First-principles data

Cu$_3$Mo (space group Pmmn) was studied in GGA-PBEsol, where its mean density of states in a window of roughly ±0.4 eV centred on E$_F$ equals 0.852 states/eV per atom.